First-principles data

H_i defect in amorphous In-Ga oxide, cation ratio In:Ga = 1:1 / HISS (remark: a learned potential made the glass; not checked against measurements; some of its traps are shallow in r2SCAN, and may ionise in a larger cell) / std. dev. across sites of the relative energy of OH with two neighboring trapped electrons vs. the hydride (charge -1) 0.42 eV
interstitial H in a-InGaZnO₄ at a reduced density of 5.24 g/cm³ / HISS (remark: a learned potential made the glass; not checked against measurements; some of its traps are shallow in r2SCAN, and may ionise in a larger cell) / std. dev. across sites of the relative energy of OH with two neighboring trapped electrons vs. the hydride (charge -1) 0.48 eV
interstitial H in amorphous In-Ga-Zn oxide (In:Ga:Zn = 1:1:2) / DFT-HSE06 (remark: a learned potential made the glass; not checked against measurements; some of its traps are shallow in r2SCAN, and may ionise in a larger cell) / std. dev. across sites of the relative energy of OH with two neighboring trapped electrons vs. the hydride (charge -1) 0.34 eV
H_i defect in amorphous In-Ga oxide, cation ratio In:Ga = 2:1 / DFT-HSE06 (remark: a learned potential made the glass; not checked against measurements; some of its traps are shallow in r2SCAN, and may ionise in a larger cell) / std. dev. across sites of the relative energy of OH with two neighboring trapped electrons vs. the hydride (charge -1) 0.47 eV
interstitial H in amorphous In-Ga oxide (In:Ga = 3:1) / HSE06 (relaxed in HSE06) (remark: a learned potential made the glass; not checked against measurements; some of its traps are shallow in r2SCAN, and may ionise in a larger cell) / std. dev. across sites of the relative energy of OH with two neighboring trapped electrons vs. the hydride (charge -1) 0.64 eV
H_i defect in amorphous In-Zn oxide, cation ratio In:Zn = 2:1 / DFT-r2SCAN (remark: a learned potential made the glass; not checked against measurements; some of its traps are shallow in r2SCAN, and may ionise in a larger cell) / std. dev. across sites of the relative energy of OH with two neighboring trapped electrons vs. the hydride (charge -1) 0.55 eV
interstitial H in a non-crystalline In-Ga-Zn mixed oxide (In:Ga:Zn = 3:2:1 by moles of metal) / DFT-r2SCAN (remark: a learned potential made the glass; not checked against measurements; some of its traps are shallow in r2SCAN, and may ionise in a larger cell) / std. dev. across sites of the relative energy of OH with two neighboring trapped electrons vs. the hydride (charge -1) 0.40 eV
H_i defect in amorphous In-Zn oxide, cation ratio In:Zn = 1:1 / HSE06 (relaxed in HSE06) (remark: a learned potential made the glass; not checked against measurements; some of its traps are shallow in r2SCAN, and may ionise in a larger cell) / std. dev. across sites of the relative energy of OH with two neighboring trapped electrons vs. the hydride (charge -1) 0.54 eV
amorphous In₂O₃ containing an H_i defect / DFT-HSE06 (remark: a learned potential made the glass; not checked against measurements; some of its traps are shallow in r2SCAN, and may ionise in a larger cell) / std. dev. across sites of the relative energy of OH with two neighboring trapped electrons vs. the hydride (charge -1) 0.49 eV
interstitial H in amorphous Ga-Zn oxide (Ga:Zn = 1:5) / DFT-r2SCAN (remark: a learned potential made the glass; not checked against measurements; some of its traps are shallow in r2SCAN, and may ionise in a larger cell) / std. dev. across sites of the relative energy of OH with two neighboring trapped electrons vs. the hydride (charge -1) 0.26 eV
interstitial H in a non-crystalline In-Ga-Zn mixed oxide (In:Ga:Zn = 2:1:3 by moles of metal) / DD-PBE0 (remark: a learned potential made the glass; not checked against measurements; some of its traps are shallow in r2SCAN, and may ionise in a larger cell) / std. dev. across sites of the relative energy of OH with two neighboring trapped electrons vs. the hydride (charge -1) 0.46 eV
H_i defect in amorphous Ga-Zn oxide, cation ratio Ga:Zn = 1:1 / DFT-r2SCAN (remark: a learned potential made the glass; not checked against measurements; some of its traps are shallow in r2SCAN, and may ionise in a larger cell) / std. dev. across sites of the relative energy of OH with two neighboring trapped electrons vs. the hydride (charge -1) 0.40 eV
interstitial H in amorphous In-Ga-Zn oxide (In:Ga:Zn = 2:2:1) / DFT-HSE06 (remark: a learned potential made the glass; not checked against measurements; some of its traps are shallow in r2SCAN, and may ionise in a larger cell) / std. dev. across sites of the relative energy of OH with two neighboring trapped electrons vs. the hydride (charge -1) 0.38 eV
interstitial H in a non-crystalline In-Ga-Zn mixed oxide (In:Ga:Zn = 4:2:3 by moles of metal) / DFT-r2SCAN (remark: a learned potential made the glass; not checked against measurements; some of its traps are shallow in r2SCAN, and may ionise in a larger cell) / std. dev. across sites of the relative energy of OH with two neighboring trapped electrons vs. the hydride (charge -1) 0.35 eV
interstitial H in amorphous In-Ga-Zn oxide (In:Ga:Zn = 1:3:6) / HSE06 (relaxed in HSE06) (remark: a learned potential made the glass; not checked against measurements; some of its traps are shallow in r2SCAN, and may ionise in a larger cell) / std. dev. across sites of the relative energy of OH with two neighboring trapped electrons vs. the hydride (charge -1) 0.42 eV